DFT results

[DD-PBE0 on r²SCAN geometries] an extra Rh atom in amorphous ZrSiO4, charge 0, mean over cells' lowest sites (remark: not checked against measurements; a learned potential made the glass): solution energy with a gas-phase Rh atom as reference = -2.08 eV
[rev-vdW-DF2 on r²SCAN+rVV10 geometries] H-containing amorphous SiBCN (8 at.% H, simulated as Si28B24N54C8H10), one NO molecule, site of lowest insertion energy in one supercell, nearest atom of the unperturbed glass 2.7 Å from its center, tightest contact O–H 2.48 Å (remark: not checked against measurements; the glass is a bond-switching model; the search can miss sites where the gas takes an electron or reacts; for the intact gas, which may also react with the glass): incorporation energy relative to the isolated gas species (negative if bound) = -0.44 eV
[PBEsol on r²SCAN geometries] Ti_i in amorphous Ru50Ti50, initial guess: largest voids, structure relaxed, mean across sites (remark: not checked against measurements; a learned potential made the glass): solution energy relative to bulk Ti = -0.53 eV, saddle-point solution energy of the lowest-barrier hop vs. bulk Ti = 0.87 eV
[r²SCAN+rVV10] vitreous GeO2, one Ar atom, site of lowest insertion energy in one supercell, nearest atom of the unperturbed glass 3.25 Å from its center, tightest contact Ar–O 3.29 Å (remark: not checked against measurements; a learned potential made the glass): incorporation energy relative to the isolated gas species (negative if bound) = -0.31 eV, change in zero-point energy on dissolution = 0.01 eV
[r²SCAN] Ni_i in amorphous La2Hf2O7, defect charge +3, EF at mid-gap, mean over cells (lowest-energy site in each) (remark: not checked against measurements; a learned potential made the glass): solution energy relative to bulk Ni = 2.60 eV, solution energy with a gas-phase Ni atom as reference = -1.99 eV
[optB86b-vdW on r²SCAN geometries] WSi2 (tungsten silicide) [I4/mmm], gallium atom occupying a silicon lattice site (Ga_Si), rich limits from the elemental reference phases or the onset of spontaneous vacancy formation, neglecting secondary compound phases (remark: not checked against measurements; may not be converged with the cell's size): defect formation energy of dissolved Ga, W-rich chemical potentials, bulk Ga reference = -0.05 eV, defect formation energy of dissolved Ga, Si-rich chemical potentials, bulk Ga reference = 0.41 eV
[r²SCAN] W (wolfram) [Pm-3n], vacancy-trapped phosphorus, most stable inequivalent W site, P coordinated by 10 W, vacancy formation included, μ_P from P2 gas (remark: not checked against measurements): dissolution energy neglecting zero-point vibrations = 0.08 eV, E_sol (with ZPE) = 0.10 eV
[PBEsol on rescaled RPBE geometries] Ni [Fm-3m], Br trapped at a vacancy, ferromagnetic, Br next to 12 Ni, including the vacancy's formation, Br taken from Br2 gas (remark: not checked against measurements): dissolution energy neglecting zero-point vibrations = 2.14 eV, ZPE-corrected solution energy (ZPE from RPBE) = 2.15 eV